crystal & symmetry & system & measured & functional & remark & static permittivity \\
\hline
zinc-blende AlAs & F-43m & +2% biaxial strain in the (111) plane & unstrained AlAs (zincblende, F-43m): static permittivity 10 (low frequency) & DFT (r2SCAN) & - & 11 \\
Be$_{4}$Se$_{3}$O & P$\bar{4}$3m, cubic & - & - & r2SCAN+D4 & - & 10 \\
SrMgSeTe & R3m & - & - & DFT-PBEsol & - & 15 \\
Ga$_{2}$STe$_{2}$ & Imm2, orthorhombic & at 2 GPa & - & DFT-PBEsol & doubtful & 14 \\